First-principles data

Within DD-r²SCANH with spin-orbit coupling, ZnGaAsTe [Pmn2_1, no. 31] is found to have a minimum direct energy gap less the fundamental gap with the dielectric-dependent hybrid DD-r²SCANH of 0.00 eV. Within r2SCAN, germanium(II) fluoride (GeF2) [P2_12_12_1, no. 19] is found to have a theoretical direct band gap of 4.82 eV.